Computed values

Calculations on Sr3Al2As4 (C2/c, #15) with derived from AMSET without the carriers' screening of phonons (r2SCAN's bands fitted to HSE06's, with spin-orbit coupling), and from the phonons' Boltzmann equation (r2SCAN+rVV10) yield a peak figure of merit with holes at 600 K for the lattice scaled from 300 K of 0.195.